DFT results

With PBEsol, we obtain for LuAu$_3$ (Pmmn) (relaxed using the r2SCAN functional, a the shortest axis and b the longest) a mean Fermi velocity of 8.12 ×10⁵ m/s.

With r²SCAN + SOC, we obtain for Sr10Al4Si6O (Immm) (r2SCAN structure, axes a < b < c) a mean Fermi velocity of 3.79 ×10⁵ m/s.

With r2SCAN, we obtain for HfIr$_3$B$_4$ (P6$_3$/m) (structure optimized with r2SCAN) a mean Fermi velocity of 3.80 ×10⁵ m/s.

Calculations on YCu2Sn2 (P4/nmm) (r2SCAN structure) with r2SCAN yield a mean Fermi velocity of 7.56 ×10⁵ m/s.

With r²SCAN + SOC, we obtain for BaCuP (P6$_3$/mmc) (structure optimized with r2SCAN) a mean Fermi velocity of 4.18 ×10⁵ m/s.

Calculations on AlB2-type MgB$_2$ (P6/mmm) (structure optimized with r2SCAN) with HSE06 yield a mean Fermi velocity of 10.3 ×10⁵ m/s.

With r2SCAN, we obtain for HfIr$_3$ (Pm$\bar{3}$m) (structure optimized with r2SCAN) a mean Fermi velocity of 6.26 ×10⁵ m/s.

With r2SCAN, we obtain for HfNi$_2$Si$_2$ (I4/mmm) (structure optimized with r2SCAN) a mean Fermi velocity of 5.98 ×10⁵ m/s.

Calculations on Ti$_2$InC (P6$_3$/mmc) (structure optimized with r2SCAN) with r2SCAN yield a mean Fermi velocity of 5.31 ×10⁵ m/s.

With r²SCAN + SOC, we obtain for NbNiAs (Pnma) (structure optimized with r2SCAN, axes chosen so that c > a > b) a mean Fermi velocity of 4.18 ×10⁵ m/s.

Calculations on Ru$_2$B$_3$ (P6$_3$/mmc) (structure optimized with r2SCAN) with PBEsol yield a mean Fermi velocity of 6.87 ×10⁵ m/s.

With r2SCAN, we obtain for RbIn$_4$ (I4/mmm) (structure optimized with r2SCAN) a mean Fermi velocity of 9.49 ×10⁵ m/s.

With r2SCAN, we obtain for Ru$_3$Sn$_7$ (Im$\bar{3}$m) (structure optimized with r2SCAN) a mean Fermi velocity of 4.19 ×10⁵ m/s.

Calculations on TaRh2 (Pnma) (r2SCAN structure, axes b < a < c) with PBEsol yield a mean Fermi velocity of 3.36 ×10⁵ m/s.

With r2SCAN, we obtain for Sr$_2$Cu$_6$P$_5$ (I4/mmm) (structure optimized with r2SCAN) a mean Fermi velocity of 5.78 ×10⁵ m/s.

With LAK, we obtain for Sr$_2$Pt$_2$In (C2/c) (structure optimized with r2SCAN, axes chosen so that a > c > b) a mean Fermi velocity of 4.51 ×10⁵ m/s.

Calculations on NaTl (P6$_3$/mmc) (structure optimized with r2SCAN) with PBEsol yield a mean Fermi velocity of 6.31 ×10⁵ m/s.

Calculations on IrIn3 (P42/mnm) (r2SCAN structure) with r2SCAN yield a mean Fermi velocity of 4.68 ×10⁵ m/s.

With r²SCAN + SOC, we obtain for Sc$_2$Os$_5$B$_4$ (Pbam) (r2SCAN-relaxed structure, c < a < b) a mean Fermi velocity of 2.73 ×10⁵ m/s.

With r2SCAN, we obtain for BaNi2Al9 (P6/mmm) (r2SCAN structure) a mean Fermi velocity of 6.35 ×10⁵ m/s.

Calculations on Chevrel-type CdMo$_6$S$_8$ (structure optimized with r2SCAN) with LAK yield a mean Fermi velocity of 1.82 ×10⁵ m/s.

With r²SCAN + SOC, we obtain for YNiC$_2$ (Amm2) (r2SCAN-relaxed structure, a < b < c) (remark: the lattice has imaginary phonons at 295 K in one or more functionals) a mean Fermi velocity of 4.43 ×10⁵ m/s.

With LAK, we obtain for LaGa$_6$ (P4/nbm) (structure optimized with r2SCAN) a mean Fermi velocity of 9.69 ×10⁵ m/s.

Calculations on Mg (I4/mmm) (structure optimized with r2SCAN) with HSE06 (remark: in the main functional it relaxed into a higher symmetry; the lattice has imaginary phonons at 295 K in one or more functionals) yield a mean Fermi velocity of 14.3 ×10⁵ m/s.

Calculations on ZrTiAs (I4/mmm) (structure optimized with r2SCAN) with PBEsol yield a mean Fermi velocity of 4.31 ×10⁵ m/s.

Calculations on Re$_2$C (P6$_3$/mmc) (structure optimized with r2SCAN) with HSE06 yield a mean Fermi velocity of 9.80 ×10⁵ m/s.

With r²SCAN + SOC, we obtain for NbRh (Pmma) (structure optimized with r2SCAN, axes chosen so that a > c > b) a mean Fermi velocity of 4.89 ×10⁵ m/s.

With PBEsol, we obtain for TaRu (P4/mmm) (r2SCAN structure) (remark: the lattice has imaginary phonons at 295 K in one or more functionals) a mean Fermi velocity of 5.72 ×10⁵ m/s.

With r²SCAN + SOC, we obtain for trigonal SrGe$_2$ (structure optimized with r2SCAN) a mean Fermi velocity of 5.65 ×10⁵ m/s.

Calculations on MgGa (I4$_1$/a) (structure optimized with r2SCAN) with r2SCAN yield a mean Fermi velocity of 8.43 ×10⁵ m/s.

With PBEsol, we obtain for Li$_3$In$_2$ (R$\bar{3}$m) (structure optimized with r2SCAN) a mean Fermi velocity of 9.94 ×10⁵ m/s.

Calculations on LaMo$_6$S$_8$ (R$\bar{3}$) (structure optimized with r2SCAN) with r2SCAN yield a mean Fermi velocity of 1.66 ×10⁵ m/s.